Simulation summary

AuSnAs (space group C2) | N12-SX | computed smallest direct gap 1.042 eV
Ag6TeO6 (space group R-3) | evGW0@PBEsol | computed smallest direct gap 1.745 eV
K2SrCd2Te4 (space group C2/m) | sX-LDA | computed smallest direct gap 1.668 eV
β-Si3N4, uniaxially strained by -2.4% along [0001], zero transverse strain | DFT-LDA | computed smallest direct gap 4.663 eV; vs lab value: unstrained Si3N4 (γ, spinel, Fd-3m): band gap 5.05 eV